Simulation summary

[r²SCAN] Y4CaCdSe8 (yttrium calcium cadmium selenide) (space group F-43m) (remark: doubtful: it includes the strain energy of another functional's geometry): Y2CaSe4–Y2CdSe4 mixing energy (Fd-3m endmembers as reference) = 2.461 meV/atom